Relaxed structures from a DFT study of the aqueous cleavage of the Zr-O bond of Zr(OH)3-OZr(OH)3 (a cluster model of ZrO2) by water; 3 further explicit waters, hydrolysis

They can include metastable forms and fragments. Learned potentials proposed many of the starting structures.

The products' complex (14 H, 11 O and 2 Zr atoms, singlet), relaxed in B3LYP-D4 in a continuum of water:
27
pbc="F F F"
O -2.912 -1.376 1.56
Zr -1.034 -0.845 2.117
O -1.454 1.082 0.894
O -1.549 0.113 3.814
O -0.425 -2.566 2.979
Zr 1.197 0.831 -2.117
O 0.688 0.302 -3.926
O -0.487 -1.741 0.056
O 1.618 -1.032 -1.375
O -0.614 1.578 -1.531
O 1.78 1.385 0
O 2.662 2.133 -2.59
O 0.895 -0.027 1.89
H -3.412 -1.216 0.749
H -1.133 1.254 -0.048
H -0.976 0.687 4.341
H 0.326 -1.494 -0.48
H -1.192 -1.951 -0.575
H 1.851 -1.749 -1.982
H -0.13 -3.356 2.505
H -1.339 1.628 -2.171
H 1.713 2.316 0.261
H 1.417 0.817 0.791
H -2.379 1.368 0.919
H 2.842 2.379 -3.509
H 1.623 -0.558 2.245
H 0.424 0.04 -4.814

The reactants' complex (14 H, 11 O and 2 Zr atoms, singlet), relaxed in B3LYP-D4 in a continuum of water:
27
pbc="F F F"
O 1.989 -0.766 1.207
Zr 1.811 -0.744 -1.091
O 1.946 -2.745 -1.108
O 3.757 -0.198 -0.976
O -0.285 -0.772 -0.534
Zr -1.689 0.108 0.944
O -0.798 1.936 0.455
O -0.322 -0.536 2.341
O -2.945 1.019 2.262
O 1.394 1.475 -0.757
O -2.96 0.789 -0.929
O -2.895 -1.497 0.732
O 1.541 -0.536 -3.067
H 1.125 -0.662 1.729
H 2.019 -3.403 -0.405
H 4.237 0.228 -0.253
H -0.7 -1.555 -0.927
H -0.366 -0.254 3.265
H -2.806 1.908 2.616
H 2.107 2.01 -0.377
H 0.527 1.727 -0.27
H -3.426 0.108 -1.44
H -2.529 1.365 -1.58
H 2.647 -0.189 1.623
H -3.573 -1.75 0.093
H 1.47 0.247 -3.629
H -1.278 2.685 0.076
